Calculations on the recoil ejection of OH from the surface of OH-covered a-HfO2 (6.7 per nm²) (recoil: 8.147 eV to whole OH, direction: outward normal, O-Hf bonds to surface: 2, depth of group's O below highest atom: 1.41 Å, cell: 1.19 nm², temperature: 0 K, one trajectory) with r²SCAN molecular dynamics (remark: a learned potential made the glass) yield a ΔE_pot at 59.66 fs of 6.17 eV, a ΔE_pot at 71.66 fs of 6.14 eV and a ΔE_pot at 83.66 fs of 6.23 eV.
With r²SCAN molecular dynamics, we obtain for one impact of a neutral 35 eV Ar atom on Si(100)-2×1 fully covered by F-Si-Si-F dimers (along the surface normal, aimed 0.1 Å off the outermost atom (F), line of flight 0.11 Å from F located 1.5 Å above the top and 0.60 Å from Si at the top, substrate at 0 K, depths positive below the host's highest atom, negative above) (remark: one trajectory, not a mean) a ΔE_pot at 66.1 fs of 15.02 eV, a ΔE_pot at 105 fs of 24.01 eV, a ΔE_pot at 188.7 fs of 22.35 eV, a ΔE_pot at 272.4 fs of 20.15 eV, a ΔE_pot at 353.4 fs of 18.34 eV and a ΔE_pot at 437.4 fs of 15.36 eV.